crystal, space group, case, theory, VBM depth below vacuum [eV]
AuSbTe₂ (11-20) surface, R3m, 4.2 Å thick, DFT (PBE), 3.67